Computed values

compound, symmetry, method, result
HfNbFe2, "P4/mmm, #123", DFT (r2SCAN), average QTAIM atomic volume of Hf 14.1 Å3; average QTAIM atomic volume of Nb 14.6 Å3; average QTAIM atomic volume of Fe 15.7 Å3
Fe5Ga2Si, I4/mmm, DFT (r2SCAN), average QTAIM atomic volume of Fe 11.4 Å3; average QTAIM atomic volume of Ga 13.4 Å3; average QTAIM atomic volume of Si 14.0 Å3
Ti2FeCo3, "P-3m1, #164", DFT (r2SCAN), average QTAIM atomic volume of Ti 9.5 Å3; average QTAIM atomic volume of Fe 12.3 Å3; average QTAIM atomic volume of Co 14.9 Å3
PuPtIn, P-62m, DFT (r2SCAN), average QTAIM atomic volume of Pu 21.3 Å3; average QTAIM atomic volume of Pt 25.7 Å3; average QTAIM atomic volume of In 20.3 Å3
GdInTe2, "R-3m, #166", r2SCAN+rVV10, average QTAIM atomic volume of Gd 19.1 Å3; average QTAIM atomic volume of In 29.6 Å3; average QTAIM atomic volume of Te 43.1 Å3
Cs5BiO4F2, Amm2, r2SCAN+rVV10, average QTAIM atomic volume of Cs 35.9 Å3; average QTAIM atomic volume of Bi 19.2 Å3; average QTAIM atomic volume of O 19.8 Å3; average QTAIM atomic volume of F 18.0 Å3
YMg5, P6/mmm, DFT (r2SCAN), average QTAIM atomic volume of Y 24.6 Å3; average QTAIM atomic volume of Mg 15.4 Å3
Ba10TiRu4O20, "Fmm2, #42", DFT (r2SCAN), average QTAIM atomic volume of Ba 22.7 Å3; average QTAIM atomic volume of Ti 6.9 Å3; average QTAIM atomic volume of Ru 10.6 Å3; average QTAIM atomic volume of O 13.0 Å3
Y2Pt9Zn, P4/mmm, DFT (r2SCAN), average QTAIM atomic volume of Y 12.1 Å3; average QTAIM atomic volume of Pt 18.1 Å3; average QTAIM atomic volume of Zn 10.0 Å3
C11H24N2O4, "P1, #1", r2SCAN+rVV10, average QTAIM atomic volume of C 7.6 Å3; average QTAIM atomic volume of H 5.7 Å3; average QTAIM atomic volume of O 15.8 Å3; average QTAIM atomic volume of N 11.9 Å3
Rb4Y3PuO8, "R-3m, #166", r2SCAN+U, average QTAIM atomic volume of Rb 23.3 Å3; average QTAIM atomic volume of Y 13.0 Å3; average QTAIM atomic volume of Pu 18.6 Å3; average QTAIM atomic volume of O 16.1 Å3
Fr2YbAgCl6, "Fm-3m, #225", r2SCAN+rVV10, average QTAIM atomic volume of Fr 40.8 Å3; average QTAIM atomic volume of Ag 18.3 Å3; average QTAIM atomic volume of Yb 13.7 Å3; average QTAIM atomic volume of Cl 30.5 Å3
La2MnN4, Pnma, DFT (r2SCAN), average QTAIM atomic volume of La 18.7 Å3; average QTAIM atomic volume of Mn 7.5 Å3; average QTAIM atomic volume of N 13.9 Å3
C17H15NO3, "P-1, #2", r2SCAN+rVV10, average QTAIM atomic volume of C 10.3 Å3; average QTAIM atomic volume of H 6.0 Å3; average QTAIM atomic volume of O 16.8 Å3; average QTAIM atomic volume of N 9.1 Å3
Ti3NiIr2In2Al, "Amm2, #38", DFT (r2SCAN), average QTAIM atomic volume of Ti 10.2 Å3; average QTAIM atomic volume of Ni 18.1 Å3; average QTAIM atomic volume of Ir 25.1 Å3; average QTAIM atomic volume of In 18.4 Å3; average QTAIM atomic volume of Al 7.2 Å3
NaSrI2Br, "P21/m, #11", r2SCAN+rVV10, average QTAIM atomic volume of Na 10.2 Å3; average QTAIM atomic volume of Sr 20.1 Å3; average QTAIM atomic volume of I 56.1 Å3; average QTAIM atomic volume of Br 45.0 Å3